{"compound": "Nb-Mo-Co compound Nb5MoCo4", "space_group": "P4/mmm, no. 123", "system": "ε_biax = -1.5% in the (001) plane", "method": "GGA-PBEsol", "density of states within about 0.2 eV of the Fermi energy [states/eV per atom]": 1.207, "strain energy Es [meV per atom]": 8.692, "average in-plane normal stress (+ tensile, − compressive) [GPa]": -5.623}
{"compound": "CrPd5As", "space_group": "P4/mmm", "method": "r²SCAN", "remark": "not the ground state", "density of states within about 0.2 eV of the Fermi energy [states/eV per atom]": 0.686, "spin polarization ratio near the Fermi energy [%]": 76.34, "largest single-site spin moment (m_max) [μB]": 3.244}
{"compound": "niobium molybdenum nitride (NbMoN2)", "space_group": "R-3m, no. 166", "system": "external pressure of 3 GPa", "method": "optB88-vdW", "density of states within about 0.2 eV of the Fermi energy [states/eV per atom]": 0.693, "mean Fermi speed [10⁵ m/s]": 5.053}
{"compound": "gadolinium neodymium oxide (GdNdO2)", "space_group": "R-3m, no. 166", "method": "GGA-PBEsol", "density of states within about 0.2 eV of the Fermi energy [states/eV per atom]": 1.728, "mean Fermi speed [10⁵ m/s]": 1.141, "spin polarization ratio near the Fermi energy [%]": 68.38, "largest single-site spin moment (m_max) [μB]": 6.744}
{"compound": "molybdenum cobalt silicide (MoCo3Si2)", "space_group": "P4/mmm, no. 123", "method": "PBEsol+SOC", "density of states within about 0.2 eV of the Fermi energy [states/eV per atom]": 0.751, "largest single-site spin moment (m_max) [μB]": 0.527, "largest absolute orbital contribution to an atom's magnetic moment [μB]": 0.013}
{"compound": "ruthenium iron zinc carbide (RuFe2ZnC)", "space_group": "P4/mmm, no. 123", "system": "+3.6% strain applied along the [001] axis", "method": "r²SCAN", "density of states within about 0.2 eV of the Fermi energy [states/eV per atom]": 0.664, "spin polarization ratio near the Fermi energy [%]": -45.15, "largest single-site spin moment (m_max) [μB]": 2.353}
{"compound": "Mg-Sc-Al compound MgScAl6", "space_group": "P4/mmm, no. 123", "system": "ε_biax = -0.5% in the (001) plane", "method": "revTPSS", "density of states within about 0.2 eV of the Fermi energy [states/eV per atom]": 0.390, "strain energy Es [meV per atom]": 0.553, "average in-plane normal stress (+ tensile, − compressive) [GPa]": -0.914}
{"compound": "Co-Ag-Ni compound Co2AgNi5", "space_group": "P2, no. 3", "method": "MS-B86bl", "density of states within about 0.2 eV of the Fermi energy [states/eV per atom]": 0.840, "spin polarization ratio near the Fermi energy [%]": -65.38, "largest single-site spin moment (m_max) [μB]": 1.927}
{"compound": "Pt-Ni-In compound PtNi2In4", "space_group": "R-3m, no. 166", "system": "-1.5% strain applied along the [0001] axis", "method": "mBEEF", "density of states within about 0.2 eV of the Fermi energy [states/eV per atom]": 0.562}
{"compound": "Ru3Ni2Al5", "space_group": "P2/m", "system": "-0.75% biaxial strain in the (001) plane", "method": "r²SCAN", "density of states within about 0.2 eV of the Fermi energy [states/eV per atom]": 0.210, "strain energy Es [meV per atom]": 1.807, "average in-plane normal stress (+ tensile, − compressive) [GPa]": -2.957}
{"compound": "Co3Ni3Pd2", "space_group": "Pmmm", "method": "HSE", "density of states within about 0.2 eV of the Fermi energy [states/eV per atom]": 0.313, "spin polarization ratio near the Fermi energy [%]": -35.53, "largest single-site spin moment (m_max) [μB]": 2.298}
{"compound": "VCrPt6", "space_group": "P4/mmm", "system": "+1.5% biaxial strain in the (001) plane", "method": "LDA", "density of states within about 0.2 eV of the Fermi energy [states/eV per atom]": 1.026, "spin polarization ratio near the Fermi energy [%]": 56.38, "largest single-site spin moment (m_max) [μB]": 2.933}
{"compound": "iron indium antimonide (Fe6InSb)", "space_group": "P4/mmm, no. 123", "system": "+3.6% (001) biaxial strain, out-of-plane dimension fixed", "method": "r²SCAN", "density of states within about 0.2 eV of the Fermi energy [states/eV per atom]": 0.457, "spin polarization ratio near the Fermi energy [%]": -35.07, "largest single-site spin moment (m_max) [μB]": 2.929, "local orbital moment on the most magnetic species [μB]": 0.061, "strain energy Es [meV per atom]": 29.57, "average in-plane normal stress (+ tensile, − compressive) [GPa]": 8.486}
{"compound": "α-MoB2", "method": "WC", "density of states within about 0.2 eV of the Fermi energy [states/eV per atom]": 0.489, "mean Fermi speed [10⁵ m/s]": 6.460}
{"compound": "Co-Pt compound Co2Pt", "space_group": "P-3m1, no. 164", "system": "ε_biax = +1% in the (0001) plane", "method": "r²SCAN", "density of states within about 0.2 eV of the Fermi energy [states/eV per atom]": 0.723, "mean Fermi speed [10⁵ m/s]": 4.387, "spin polarization ratio near the Fermi energy [%]": -59.69, "largest single-site spin moment (m_max) [μB]": 2.076}
{"compound": "copper selenide (Cu2Se3)", "space_group": "Immm, no. 71", "method": "r²SCAN", "density of states within about 0.2 eV of the Fermi energy [states/eV per atom]": 0.339}